Simulation summary

Calculations on a C atom (in C2H7AlN; bonded to 2 H, C and Al) of the adsorbed product of the step N-AlEt2* + NH3 → N-AlEt(NH2)* + C2H6 (earlier: AlEt3 monomer binds at N-H and loses Et as C2H6) on AlN(10-10), with one NH2 on each top Al and one H on each top N (coverage 1.08 per nm²) with PBEsol ΔSCF on r2SCAN+rVV10 geometries (remark: not checked against measurements; the product may have lower forms) yield a core-level C 1s binding-energy shift (relative to C bonded to 2 H, C and Al in gaseous AlEt3) of -1.56 eV. Calculations on a C atom (in C6H18N3Ti; bonded to 3 H and N; C-N 1.44 Å) of the adsorbed product of the step Ti(NMe2)4 → Ti(NMe2)3* + NMe2* on clean Mo(110) surface (θ = 0.89 nm⁻²) with RPBE ΔSCF on r2SCAN+rVV10 geometries (remark: not checked against measurements; the product may have lower forms; the hole is probably overscreened in this small cell) yield a core-level C 1s binding-energy shift (relative to C bonded to 3 H and N in gaseous Ti(NMe2)4, after adding the adsorbate-free surface's work function) of -0.72 eV. Calculations on a C atom (bonded to 3 H and Al; C-Al 1.96 Å) of intact adsorbed AlMe2Cl on amorphous HfO2 with 6.7 OH per nm² (coverage 0.84 per nm²) with r2SCAN ΔSCF on r2SCAN+rVV10 geometries (remark: not checked against measurements; one small patch, and a learned potential made the glass) yield a core-level C 1s binding-energy shift (relative to C bonded to 3 H and Al in gaseous AlMe2Cl) of -2.37 eV, an initial-state part of the C 1s shift (relative to C bonded to 3 H and Al in gaseous AlMe2Cl) of -1.22 eV and a final-state (screening) part of the C 1s shift (relative to C bonded to 3 H and Al in gaseous AlMe2Cl) of -1.15 eV. With r2SCAN ΔSCF on r2SCAN+rVV10 geometries, we obtain for a C atom (in C6H6N; bonded to N and 2 C) of the adsorbed product of the step aniline → NHPh* + H* (aniline dissociates at a bond to H) on clean Cu(111) surface (θ = 1.14 nm⁻²) (remark: not checked against measurements; the product may have lower forms) a core-level C 1s binding-energy shift (relative to C bonded to N and 2 C in gaseous aniline, after adding the adsorbate-free surface's work function) of -1.12 eV, an initial-state part of the C 1s shift (relative to C bonded to N and 2 C in gaseous aniline, after adding the adsorbate-free surface's work function) of 1.56 eV and a final-state (screening) part of the C 1s shift (relative to C bonded to N and 2 C in gaseous aniline, after adding the adsorbate-free surface's work function) of -2.68 eV. Calculations on a C atom (bonded to 3 H and Ga; one of 3 alike) of intact adsorbed GaMe3 on (101) face of alpha-cristobalite SiO2 with 2.4 O-bound trimethylsilyl groups and 2.4 OH groups per square nanometre (θ = 0.61 nm⁻²) with r2SCAN ΔSCF on r2SCAN+rVV10 geometries (remark: not checked against measurements; one of several forms of this termination) yield a core-level C 1s binding-energy shift (relative to C bonded to 3 H and Ga in gaseous GaMe3) of -1.49 eV, an initial-state part of the C 1s shift (relative to C bonded to 3 H and Ga in gaseous GaMe3) of -0.61 eV and a final-state (screening) part of the C 1s shift (relative to C bonded to 3 H and Ga in gaseous GaMe3) of -0.88 eV. With PBEsol ΔSCF on r2SCAN+rVV10 geometries, we obtain for a C atom (bonded to 3 H and C) of intact adsorbed acetylacetone (enol) on clean RuAl(110) slab (θ = 1.00 nm⁻²) (remark: not checked against measurements) a core-level C 1s binding-energy shift (relative to C bonded to 3 H and C in gaseous Hacac, 1.49 Å from its heavy neighbour, after adding the adsorbate-free surface's work function) of -1.58 eV. With r2SCAN ΔSCF on r2SCAN+rVV10 geometries, we obtain for a C atom (in C8H21N2Si; bonded to 3 H and C; one of 6 alike) of reacted SiH2(NHtBu)2 (split into C8H21N2Si (on Co and Si) and H (on Co and Si)) on clean Si-Co-Si trilayer-terminated CoSi2(111) (θ = 0.91 nm⁻²) (remark: not checked against measurements; other products may be lower) a core-level C 1s binding-energy shift (relative to C bonded to 3 H and C in gaseous SiH2(NHtBu)2, after adding the adsorbate-free surface's work function) of -0.19 eV, an initial-state part of the C 1s shift (relative to C bonded to 3 H and C in gaseous SiH2(NHtBu)2, after adding the adsorbate-free surface's work function) of 1.38 eV and a final-state (screening) part of the C 1s shift (relative to C bonded to 3 H and C in gaseous SiH2(NHtBu)2, after adding the adsorbate-free surface's work function) of -1.57 eV. With RPBE ΔSCF on r2SCAN+rVV10 geometries, we obtain for a C atom (in C2H6Si; bonded to 3 H and Si, and to Ru of the surface) of the adsorbed product of the step SiMe3* → SiMe2* + Me* (earlier: SiMe3(NMe2) dissociates at its bond to NMe2) on bare Ru(0001) (coverage 0.99 per nm²) (remark: not checked against measurements; the product may have lower forms) a core-level C 1s binding-energy shift (relative to C bonded to 3 H and Si in gaseous SiMe3(NMe2), after adding the adsorbate-free surface's work function) of -1.12 eV.